Simulation summary

| formula | space group | functional | result |
|---|---|---|---|
| Ti₂CoNi | P4/mmm, No. 123 | r2SCAN meta-GGA | field gradient Vzz (Ti) 0.11 ×10²¹ V/m²; field gradient's asymmetry (Ti) 0.00; quadrupole coupling size (Ti) 0.636 MHz; highest NQR line (Ti) 0.136 MHz; field gradient Vzz (Co) 0.11 ×10²¹ V/m²; field gradient's asymmetry (Co) 0.00 |
| MgMnGa₂O₆ | R3, No. 146 | r2SCAN+U | field gradient Vzz (Mg) 0.60 ×10²¹ V/m²; field gradient's asymmetry (Mg) 0.00; quadrupole coupling size (Mg) 2.90 MHz; highest NQR line (Mg) 0.871 MHz; field gradient Vzz (Mn) 0.20 ×10²¹ V/m²; field gradient's asymmetry (Mn) 0.13 |
| Sr2PdAl3 | R-3m | r2SCAN meta-GGA | field gradient Vzz (Sr) -0.20 ×10²¹ V/m²; field gradient's asymmetry (Sr) 0.00; quadrupole coupling size (Sr) 1.47 MHz; highest NQR line (Sr) 0.245 MHz; field gradient Vzz (Pd) -3.05 ×10²¹ V/m²; field gradient's asymmetry (Pd) 0.00 |
| Ti₂AgN | Cmcm, No. 63 | r2SCAN meta-GGA | field gradient Vzz (Ag) 7.38 ×10²¹ V/m²; field gradient's asymmetry (Ag) 0.43; field gradient Vzz (N) 0.71 ×10²¹ V/m²; field gradient's asymmetry (N) 0.17; quadrupole coupling size (N) 0.350 MHz; highest NQR line (N) 0.278 MHz |
| La₂Cd₂SbPO₂ | P4mm, No. 99 | r2SCAN meta-GGA | field gradient Vzz (P) 0.43 ×10²¹ V/m²; field gradient's asymmetry (P) 0.00; field gradient Vzz (O) 0.36 ×10²¹ V/m²; field gradient's asymmetry (O) 0.11; quadrupole coupling size (O) 0.225 MHz; highest NQR line (O) 0.067 MHz |
| Y2NbRu2 | Immm | r2SCAN meta-GGA | field gradient Vzz (Y) 4.62 ×10²¹ V/m²; field gradient's asymmetry (Y) 0.92; field gradient Vzz (Nb) 4.89 ×10²¹ V/m²; field gradient's asymmetry (Nb) 0.14; quadrupole coupling size (Nb) 37.8 MHz; highest NQR line (Nb) 6.30 MHz |
| VH₂ | I4/mmm, No. 139 | r2SCAN meta-GGA | field gradient Vzz (V) -0.63 ×10²¹ V/m²; field gradient's asymmetry (V) 0.00; quadrupole coupling size (V) 0.791 MHz; highest NQR line (V) 0.169 MHz; field gradient Vzz (H) 0.04 ×10²¹ V/m²; field gradient's asymmetry (H) 0.00 |
| CsRbAu₂ZrTe₄ | P2, No. 3 | r2SCAN+rVV10 | field gradient Vzz (Cs) -3.11 ×10²¹ V/m²; field gradient's asymmetry (Cs) 0.08; quadrupole coupling size (Cs) 0.258 MHz; highest NQR line (Cs) 0.055 MHz; field gradient Vzz (Rb) -1.59 ×10²¹ V/m²; field gradient's asymmetry (Rb) 0.22 |
| Ca₂CrHfO₆ | P2₁/c, No. 14 | r2SCAN+U | field gradient Vzz (Ca) -2.05 ×10²¹ V/m²; field gradient's asymmetry (Ca) 0.36; quadrupole coupling size (Ca) 2.02 MHz; highest NQR line (Ca) 0.428 MHz; field gradient Vzz (Cr) -8.82 ×10²¹ V/m²; field gradient's asymmetry (Cr) 0.09 |
| BaSrFe₄O₈ | Cmc2₁, No. 36 | r2SCAN+U | field gradient Vzz (Ba) 4.25 ×10²¹ V/m²; field gradient's asymmetry (Ba) 0.09; quadrupole coupling size (Ba) 24.3 MHz; highest NQR line (Ba) 12.2 MHz; field gradient Vzz (Sr) -7.28 ×10²¹ V/m²; field gradient's asymmetry (Sr) 0.40 |
| Sr₂(CN₂)Cl₂ | C2/m, No. 12 | r2SCAN meta-GGA | field gradient Vzz (Sr) 2.46 ×10²¹ V/m²; field gradient's asymmetry (Sr) 0.55; quadrupole coupling size (Sr) 18.1 MHz; highest NQR line (Sr) 2.95 MHz; field gradient Vzz (C) -4.22 ×10²¹ V/m²; field gradient's asymmetry (C) 0.03 |
| BaSrCaBr₆ | P-31c, No. 163 | r2SCAN+rVV10 | field gradient Vzz (Ba) 2.00 ×10²¹ V/m²; field gradient's asymmetry (Ba) 0.00; quadrupole coupling size (Ba) 11.4 MHz; highest NQR line (Ba) 5.71 MHz; field gradient Vzz (Sr) 1.18 ×10²¹ V/m²; field gradient's asymmetry (Sr) 0.00 |
| K₂Al₂O(PO₄)₂ | P-1, No. 2 | r2SCAN meta-GGA | field gradient Vzz (K) -1.94 ×10²¹ V/m²; field gradient's asymmetry (K) 0.94; quadrupole coupling size (K) 2.82 MHz; highest NQR line (K) 1.61 MHz; field gradient Vzz (Al) -2.43 ×10²¹ V/m²; field gradient's asymmetry (Al) 0.15 |
| Zr₂Ti₃Co₂ | C2/m, No. 12 | r2SCAN meta-GGA | field gradient Vzz (Zr) -7.60 ×10²¹ V/m²; field gradient's asymmetry (Zr) 0.50; quadrupole coupling size (Zr) 32.3 MHz; highest NQR line (Zr) 9.29 MHz; field gradient Vzz (Co) 5.25 ×10²¹ V/m²; field gradient's asymmetry (Co) 0.56 |
| alpha-NdIr₂Si₂ | - | r2SCAN meta-GGA | field gradient Vzz (Si) 1.25 ×10²¹ V/m²; field gradient's asymmetry (Si) 0.00 |
| C₂H₁₀As₂N₂O₄ | C2/c, No. 15 | r2SCAN+rVV10 | field gradient Vzz (C) 3.07 ×10²¹ V/m²; field gradient's asymmetry (C) 0.34; field gradient Vzz (As) -30.0 ×10²¹ V/m²; field gradient's asymmetry (As) 0.39; quadrupole coupling size (As) 225 MHz; highest NQR line (As) 116 MHz |
| Ag₂ZnAl | Imm2, No. 44 | r2SCAN meta-GGA | field gradient Vzz (Zn) -0.15 ×10²¹ V/m²; field gradient's asymmetry (Zn) 0.44; quadrupole coupling size (Zn) 0.429 MHz; highest NQR line (Zn) 0.124 MHz; field gradient Vzz (Al) -0.45 ×10²¹ V/m²; field gradient's asymmetry (Al) 0.09 |
| CsCeTeSe | P-3m1 | r2SCAN+rVV10 | field gradient Vzz (Cs) -10.8 ×10²¹ V/m²; field gradient's asymmetry (Cs) 0.00; quadrupole coupling size (Cs) 0.898 MHz; highest NQR line (Cs) 0.192 MHz; field gradient Vzz (Te) 2.20 ×10²¹ V/m²; field gradient's asymmetry (Te) 0.02 |
| NiPd₂Zn₃ | P-3m1, No. 164 | r2SCAN meta-GGA | field gradient Vzz (Ni) 0.14 ×10²¹ V/m²; field gradient's asymmetry (Ni) 0.00; quadrupole coupling size (Ni) 0.559 MHz; highest NQR line (Ni) 0.279 MHz |
| CaMg7Ag5 | Imm2 | r2SCAN meta-GGA | field gradient Vzz (Ca) -0.26 ×10²¹ V/m²; field gradient's asymmetry (Ca) 0.80; quadrupole coupling size (Ca) 0.261 MHz; highest NQR line (Ca) 0.052 MHz |
| Sr2Mo2N5 | Pmm2 | r2SCAN meta-GGA | field gradient Vzz (Mo) -12.9 ×10²¹ V/m²; field gradient's asymmetry (Mo) 0.72; quadrupole coupling size (Mo) 6.84 MHz; highest NQR line (Mo) 1.89 MHz |
| TiNi4Zn5 | P4/mmm | r2SCAN meta-GGA | field gradient Vzz (Ti) 2.06 ×10²¹ V/m²; field gradient's asymmetry (Ti) 0.00; quadrupole coupling size (Ti) 12.3 MHz; highest NQR line (Ti) 2.63 MHz |
| Sc₃FeZn₂ | P4/mmm, No. 123 | r2SCAN meta-GGA | field gradient Vzz (Fe) 1.07 ×10²¹ V/m²; field gradient's asymmetry (Fe) 0.00; field gradient Vzz (Zn) -1.04 ×10²¹ V/m²; field gradient's asymmetry (Zn) 0.00; quadrupole coupling size (Zn) 3.08 MHz; highest NQR line (Zn) 0.923 MHz |
| C₁₀H₁₀N₄O₈U | P-1, No. 2 | r2SCAN+rVV10 | field gradient Vzz (U) 111 ×10²¹ V/m²; field gradient's asymmetry (U) 0.31 |